Simulation summary

| formula | space group | case | functional | remark | result |
|---|---|---|---|---|---|
| palladium | Fm-3m, no. 225 | intrinsic stacking fault on (111), under 3% compressive strain along the plane's normal, counting the work against that constant stress | r2SCAN | not checked against measurements | fault energy 204 mJ/m² |
| rhenium | P6_3/mmc, no. 194 | I1 stacking fault on (0001) | LDA on r²SCAN geometries | not checked against measurements | fault energy 70.0 mJ/m² |
| the I2 stacking fault on (0001) in a random wurtzite Ga0.917Sc0.083N alloy | - | without segregation | HSE06 on r²SCAN geometries | the same calculation in r2SCAN missed its lab check | fault energy 110 mJ/m² |
| boron arsenide | F-43m, no. 216 | intrinsic stacking fault on (111), under 3% tensile strain along the plane's normal, counting the work against that constant stress | r2SCAN | not checked against measurements | fault energy 20.0 mJ/m² |
| AlN | P63mc | I3 (T2) stacking fault on (0001) | r2SCAN | not checked against measurements | fault energy 210 mJ/m²; fault energy before relaxation 223 mJ/m² |
| intermetallic CuAu | P4/mmm, no. 123 | superlattice intrinsic stacking fault on (111), with a shift of 1/6[11-2], after sliding sideways from the ideal structure | LDA on r²SCAN geometries | the same calculation in r2SCAN missed its lab check | fault energy -27.4 mJ/m² |
| boron nitride | F-43m, no. 216 | antiphase boundary on (110), after sliding sideways from the ideal structure, under 3% compressive strain along the plane's normal, counting the work against that constant stress | LDA on r²SCAN geometries | not checked against measurements | fault energy 6171 mJ/m² |
| I2 intrinsic stacking fault on (0001) in a random hcp Ru0.667Rh0.333 alloy | - | without segregation | PBEsol on r²SCAN geometries | the same calculation in r2SCAN missed its lab check | fault energy 381 mJ/m² |
| InAs | F-43m | shifted antiphase boundary on (110), after sliding sideways from the ideal structure | LDA on r²SCAN geometries | not checked against measurements | fault energy 520 mJ/m² |
| gallium phosphide | P6_3mc, no. 186 | extrinsic stacking fault on (0001) | PBEsol on r²SCAN geometries | not checked against measurements | fault energy -66.1 mJ/m² |
| ruthenium | P6_3/mmc, no. 194 | I1 stacking fault on (0001) | RPBE on r²SCAN geometries | not checked against measurements | fault energy 311 mJ/m² |
| gallium arsenide | F-43m, no. 216 | intrinsic stacking fault on (111) | r²SCAN with an RPA correction | - | fault energy 46.7 mJ/m² |
| intermetallic Ir3Ta | Pm-3m, no. 221 | antiphase boundary on (001), with a shift of 1/2[110] | r2SCAN | this method missed its lab check | fault energy 682 mJ/m² |
| aluminum | Fm-3m, no. 225 | extrinsic stacking fault on (111) | r2SCAN | not checked against measurements | fault energy 145 mJ/m²; fault energy before relaxation 146 mJ/m² |
| indium phosphide | F-43m, no. 216 | coherent twin boundary on (111), a rotation twin, under 2% tensile biaxial strain in the plane | r2SCAN | not checked against measurements | fault energy 13.1 mJ/m² |
| intrinsic (111) stacking fault in a random A1-type Au0.5Pd0.5 solid solution | - | without segregation | RPBE on r²SCAN geometries | the same calculation in r2SCAN missed its lab check | fault energy 89.3 mJ/m² |
| gallium nitride | P6_3mc, no. 186 | I2 stacking fault on (0001), in a short supercell | PBEsol on r²SCAN geometries | the same calculation in r2SCAN missed its lab check on alloys | fault energy 42.5 mJ/m² |
| indium nitride | P6_3mc, no. 186 | I2 stacking fault on (0001), with 2×10²⁰ free electrons per cm³ | LDA on r²SCAN geometries | not checked against measurements | fault energy 66.7 mJ/m² |
| intrinsic (111) stacking fault in a random A1-type Cu0.917Ga0.083 solid solution | - | without segregation | r2SCAN | this method missed its lab check | fault energy 5.4 mJ/m² |
| ZnSe | F-43m | intrinsic stacking fault on (111), under 2% compressive biaxial strain in the plane | r2SCAN | not checked against measurements | fault energy 13.3 mJ/m² |
| AlSb | F-43m | coherent twin boundary on (111), a rotation twin, under 3% tensile strain along the plane's normal, counting the work against that constant stress | r2SCAN | not checked against measurements | fault energy 9.1 mJ/m² |
| zinc sulphide | F-43m, no. 216 | coherent twin boundary on (111), a rotation twin, under 3% compressive strain along the plane's normal, counting the work against that constant stress | LDA on r²SCAN geometries | not checked against measurements | fault energy 12.8 mJ/m² |
| beryllium oxide | P6_3mc, no. 186 | I2 stacking fault on (0001), under 2% compressive biaxial strain in the plane | r2SCAN | not checked against measurements | fault energy 55.0 mJ/m² |
| intrinsic (111) stacking fault in a random A1-type Al0.917Ag0.083 solid solution | - | without segregation | r2SCAN | this method missed its lab check | fault energy 182 mJ/m² |